formula	space group	case	functional	remark	result
tantalum disilicide	P6₂22	isolated [21̄1̄0] nanowire with a diameter of 0.59 nm, made, 9 atoms per unit cell, composition Ta₃Si₆, T = 300 K, transport along the wire axis	PBEsol + non-self-consistent spin-orbit coupling on rescaled r2SCAN geometries	not checked against measurements; partly reconstructed from the ideal cut; very sensitive to the Fermi level	ballistic electrical conductance for a chemical potential shift of -0.2 eV 2.83 G₀; ballistic electrical conductance for a chemical potential shift of -0.1 eV 1.63 G₀; ballistic electrical conductance for a chemical potential shift of +0.1 eV 1.03 G₀; ballistic electrical conductance for a chemical potential shift of +0.2 eV 1.71 G₀
otherwise clean Si(111)-2×2 with adatoms	-	band of the bend of SiH bonded to four Si (mixed with the bend of GeH bonded to three Si; 2 modes per cell) at the reacting site before the step H* + H* → H2(g) (at an adatom and the nearest rest atom (Si-H and Ge-H)), A_cell = 1.5 nm²	r2SCAN+rVV10	-	intensity-weighted centroid of the harmonic frequencies 571 cm-1; harmonic wavenumber after deuteration (H → D) 420 cm-1